Task: estimate the r2SCAN+rVV10, against HSE06's band edges result for Pd on Al's site in AgCd2AlTe4 [I-42m].
Answer: defect donor level below the conduction band edge 1.51 eV, acceptor transition level relative to the valence band maximum 0.81 eV and energy separation between the deepest defect level and the nearest band edge 0.81 eV

Q: What does a hydrogen-like model (on r2SCAN's band mass) give for a Li interstitial defect (Liᵢ) in SnCdCu₂Se₃S [Cm, no. 8] (remark: a hydrogen-like estimate)?
A: The defect donor level below the conduction band edge is 0.01 eV and the energy separation between the deepest defect level and the nearest band edge is 0.01 eV.